Calculated properties

With SOGGA, we obtain for ScPdGa [Pnma] a D(E) averaged from about 0.4 eV below to about 0.4 eV above E$_F$ of 0.546 states/eV per atom.